{"formula": "orthorhombic CuLa2O4", "case": "S incorporated on the O sublattice (S_O) (6-fold site), site fraction 1/16", "xc": "vdW-DF2", "DOS within ~0.4 eV of E_F [states/eV per atom]": 0.150}
{"formula": "TaVMo8Si6", "sg": "C2", "xc": "DFT (r2SCAN)", "DOS within ~0.4 eV of E_F [states/eV per atom]": 0.600}